Computed values

We ran r²SCAN on InP (F-43m) with Te on 3.7% of the P sites (7.3×10²⁰ cm⁻³) (periodic array of neutral dopants, at the undoped r2SCAN+rVV10 lattice, no spin-orbit coupling) (remark: not checked against measurements; the sampled k-points may miss some valleys) and found that its E$_F$ relative to the CB edge is 0.921 eV.
We ran TASK on r2SCAN geometries on ZnO (P63mc) with Si on 1.39% of the Zn sites (5.9×10²⁰ cm⁻³) (periodic array of neutral dopants, at the undoped r2SCAN lattice, no spin-orbit coupling) (remark: not checked against measurements) and found that its E$_F$ relative to the CB edge is 1.149 eV.
When heavily zirconium-doped β-Ga$_2$O$_3$ (C2/m) with dopants occupying 8.33% of the gallium sites (3.2×10²¹ atoms/cm³) (periodic supercell, dopant charge state q = 0, site next to 6 O, undoped r2SCAN cell parameters, SOC not included) is calculated with TASK on r2SCAN geometries (remark: not checked against measurements; the band is ill-defined, so it's taken as rigid; the Fermi level is uncertain; dopant states pin the Fermi level, so the carrier count is an estimate), the E$_F$ relative to the CB edge is 1.636 eV.
When the F-43m SiGe host with bismuth incorporated at 3.12% of the germanium lattice positions (7.3×10²⁰ cm⁻³) (ordered alloy supercell, periodic charge-neutral doping, pristine r2SCAN lattice constants, SOC not included) is calculated with TASK on r2SCAN geometries (remark: not checked against measurements), the Fermi level relative to the conduction band minimum in the rigid-band model of the undoped host with the same number of electrons is 0.237 eV and the DOS at the Fermi level in the rigid-band approximation (undoped host, same electron density) is 4.6e+21 per eV per cm³.
When InGaZnO$_4$:Sn (R3m) at a doping concentration of 7.7×10²⁰ cm⁻³ (6.25% of In replaced) (periodically doped crystal, Ga and Zn segregated by layer, neutral dopants, cell held at the pristine r2SCAN size and shape, no spin-orbit interaction) is calculated with LAK on r2SCAN geometries (remark: not checked against measurements), the Fermi level relative to the conduction band minimum in the rigid-band model of the undoped host with the same number of electrons is 0.971 eV and the DOS at the Fermi level in the rigid-band approximation (undoped host, same electron density) is 1.5e+21 per eV per cm³.
We ran r²SCAN on antimony-doped silicon (Fd-3m) with a substitutional dopant concentration of 3.9×10²⁰ cm⁻³ (0.781 at.%) (non-SOC calculation, ordered array of neutral impurities, host at its undoped r2SCAN lattice constants) (remark: not checked against measurements) and found that its Fermi level relative to the conduction band minimum of the undoped host at the same electron concentration with a jellium background is 0.163 eV.
When the F-43m InP host with tellurium incorporated at 3.12% of the phosphorus lattice positions (6.1×10²⁰ cm⁻³) (without spin-orbit coupling, r2SCAN+rVV10 cell size and shape kept as before doping, periodically spaced neutral dopants) is calculated with LAK on r2SCAN geometries (remark: not checked against measurements; the sampled k-points may miss some valleys), the Fermi level relative to the conduction band minimum of the undoped host at the same electron concentration with a jellium background is 0.817 eV.
We ran HSE06 on r2SCAN geometries on P-doped 4H-SiC (P6₃mc, 1.3×10²¹ cm⁻³, 2.78% of C sites substituted) (r2SCAN cell dimensions of the dopant-free crystal, periodic neutral dopants, h site 4-fold coordinated by Si, local point group 3m, spin-orbit effects excluded) (remark: not checked against measurements; another form is close in energy, and other methods may prefer it) and found that its E$_F$ relative to the CB edge is 0.353 eV.
We ran HSE06 on r2SCAN geometries on heavily antimony-doped ZnO (P63mc, 2.78% of the zinc replaced, 1.2×10²¹ dopant atoms/cm³) (non-SOC calculation, ordered array of charge-neutral dopants, undoped r2SCAN cell parameters, dopant point group 3m) (remark: not checked against measurements; another form is close in energy, and other methods may prefer it) and found that its Fermi level relative to the conduction band minimum in the rigid-band model of the undoped host with the same number of electrons is 1.175 eV and its DOS at the Fermi level in the rigid-band approximation (undoped host, same electron density) is 1.9e+21 per eV per cm³.
We ran HSE06 on r2SCAN geometries on heavily indium-doped ZnO (P63mc, 6.25% of the zinc replaced, 2.6×10²¹ dopant atoms/cm³) (non-SOC calculation, ordered array of neutral impurities, host at its undoped r2SCAN lattice constants) (remark: not checked against measurements) and found that its Fermi level relative to the conduction band minimum of the undoped host at the same electron concentration with a jellium background is 1.854 eV.
When heavily fluorine-doped ZnO (P63mc, 6.25% of the oxygen replaced, 2.6×10²¹ dopant atoms/cm³) (non-SOC calculation, ordered array of neutral impurities, host at its undoped r2SCAN lattice constants) is calculated with LAK on r2SCAN geometries (remark: not checked against measurements), the E$_F$ relative to the CB edge is 1.693 eV.
We ran TASK on r2SCAN geometries on the F-43m InAs host with sulfur incorporated at 3.12% of the arsenic lattice positions (5.6×10²⁰ cm⁻³) (without spin-orbit coupling, r2SCAN+rVV10 cell size and shape kept as before doping, periodically spaced neutral dopants) (remark: not checked against measurements; the sampled k-points may miss some valleys) and found that its Fermi level relative to the conduction band minimum of the undoped host at the same electron concentration with a jellium background is 1.258 eV.
When P-doped 4H-SiC (P6₃mc, 1.0×10²¹ cm⁻³, 2.08% of Si sites substituted) (neutral dopants periodically arranged on quasi-cubic sites (4 C neighbors, symmetry 3m), undoped lattice constants from r2SCAN, SOC omitted) is calculated with TASK on r2SCAN geometries (remark: not checked against measurements; another form is close in energy, and other methods may prefer it), the Fermi level relative to the conduction band minimum of the undoped host at the same electron concentration with a jellium background is 0.382 eV.
We ran TASK on r2SCAN geometries on InGaZnO$_4$:Ge (R3m, 11.1% substitution on the Ga site, [Ge] = 1.4×10²¹ cm⁻³) (periodically doped crystal, Ga and Zn segregated by layer, neutral dopants, cell held at the pristine r2SCAN size and shape, no spin-orbit interaction) (remark: not checked against measurements) and found that its E$_F$ relative to the CB edge is 1.252 eV.
We ran r²SCAN on InGaZnO$_4$:Hf (R3m, 25% substitution on the Ga site, [Hf] = 3.1×10²¹ cm⁻³) (periodically doped crystal, Ga and Zn segregated by layer, neutral dopants, cell held at the pristine r2SCAN size and shape, no spin-orbit interaction) (remark: not checked against measurements; the Fermi level is uncertain) and found that its E$_F$ relative to the CB edge is 1.917 eV.
We ran HSE06 on r2SCAN geometries on Ge (Fd-3m) with Sb on 0.781% of the Ge sites (3.4×10²⁰ cm⁻³) (periodic array of neutral dopants, at the undoped r2SCAN lattice, no spin-orbit coupling, conduction band edge taken at L) (remark: not checked against measurements; the sampled k-points may miss some valleys) and found that its E$_F$ relative to the CB edge is 0.293 eV.
When InGaZnO4 (R3m) with Nb on 25% of the Ga sites (3.1×10²¹ cm⁻³) (crystal with Ga and Zn in separate layers, periodic array of neutral dopants, at the undoped r2SCAN lattice, site symmetry m, no spin-orbit coupling) is calculated with HSE06 on r2SCAN geometries (remark: not checked against measurements; another form is close in energy, and other methods may prefer it), the Fermi level relative to the conduction band minimum in the rigid-band model of the undoped host with the same number of electrons is 2.006 eV and the DOS at the Fermi level in the rigid-band approximation (undoped host, same electron density) is 3.2e+21 per eV per cm³.
When GaAs (F-43m) with Sn on 3.7% of the Ga sites (8.1×10²⁰ cm⁻³) (periodic array of neutral dopants, at the undoped r2SCAN lattice, no spin-orbit coupling) is calculated with HSE06 on r2SCAN geometries (remark: not checked against measurements; the sampled k-points may miss some valleys), the E$_F$ relative to the CB edge is 0.783 eV.
When the F-43m InAs host with silicon incorporated at 3.7% of the indium lattice positions (6.6×10²⁰ cm⁻³) (without spin-orbit coupling, r2SCAN+rVV10 cell size and shape kept as before doping, periodically spaced neutral dopants) is calculated with HSE06 on r2SCAN geometries (remark: not checked against measurements; the sampled k-points may miss some valleys), the Fermi level relative to the conduction band minimum of the undoped host at the same electron concentration with a jellium background is 1.402 eV.
When heavily silicon-doped β-Ga$_2$O$_3$ (C2/m) with dopants occupying 4.17% of the gallium sites (1.6×10²¹ atoms/cm³) (ordered neutral dopants, site CN = 4 (O neighbors), undoped-host lattice (r2SCAN), site sym. m, w/o SOC) is calculated with LAK on r2SCAN geometries (remark: not checked against measurements), the Fermi level relative to the conduction band minimum of the undoped host at the same electron concentration with a jellium background is 1.343 eV.
We ran TASK on r2SCAN geometries on 3C-SiC (F-43m) at a substitutional P doping level of 7.6×10²⁰/cm³ (1.56% of C sites) (non-SOC calculation, ordered array of neutral impurities, host at its undoped r2SCAN lattice constants) (remark: not checked against measurements) and found that its E$_F$ relative to the CB edge is 0.430 eV.
We ran LAK on r2SCAN geometries on S-doped InP (F-43m, 6.25% of P sites substituted, 1.2×10²¹ cm⁻³) (without spin-orbit coupling, r2SCAN+rVV10 cell size and shape kept as before doping, periodically spaced neutral dopants) (remark: not checked against measurements) and found that its Fermi level relative to the conduction band minimum in the rigid-band model of the undoped host with the same number of electrons is 0.910 eV and its DOS at the Fermi level in the rigid-band approximation (undoped host, same electron density) is 8.1e+21 per eV per cm³.
We ran LAK on r2SCAN geometries on As-doped Si$_3$Ge (P-4m2, 0.694% of Si sites substituted, 2.5×10²⁰ cm⁻³) (ordered alloy, periodic array of neutral dopants, site beside 2 Si and 2 Ge, at the undoped r2SCAN lattice, site symmetry mm2, no spin-orbit coupling) (remark: not checked against measurements; another form is close in energy, and other methods may prefer it) and found that its Fermi level relative to the conduction band minimum in the rigid-band model of the undoped host with the same number of electrons is 0.226 eV and its DOS at the Fermi level in the rigid-band approximation (undoped host, same electron density) is 2.7e+21 per eV per cm³.
When Sn-doped In$_2$O$_3$ (Ia-3, 9.5×10²⁰ cm⁻³, 3.12% of In sites substituted) (periodic supercell, dopant charge state q = 0, site next to 6 O, undoped r2SCAN cell parameters, site point group -3, SOC not included) is calculated with LAK on r2SCAN geometries (remark: not checked against measurements; another form is close in energy, and other methods may prefer it), the Fermi level relative to the conduction band minimum in the rigid-band model of the undoped host with the same number of electrons is 1.172 eV and the DOS at the Fermi level in the rigid-band approximation (undoped host, same electron density) is 1.6e+21 per eV per cm³.